Calculated properties

revPBE+D3(BJ) gives Ge2N2O in Cmc21 an average electron effective mass of 0.34 m0. PBE gives InAl2NP2 in I-4m2 (remark: doubtful: the gap is so narrow that the bands may be inverted) an average electron effective mass of 0.07 m0. LAK gives tetragonal Sn2HfZrO6 in #123 (remark: doubtful) an average electron effective mass of 0.28 m0. r2SCAN+D4 gives rhombohedral InGaS2 in #160 an average electron effective mass of 0.19 m0. PBE gives hexagonal SnO2 in #180 an average electron effective mass of 0.36 m0. In experiments on SnO2 (rutile, P42/mnm), the electron mass is 0.24 m_e. PBEsol gives In2GaAlO6 in P-6m2 an average electron effective mass of 0.23 m0. PBE gives orthorhombic CaHgF4 in #65 an average electron effective mass of 0.61 m0. r2SCAN predicts that orthorhombic ZrS2 in #29 (under uniaxial strain of -1.5% in the [100] direction) has an average electron effective mass of 0.98 m0.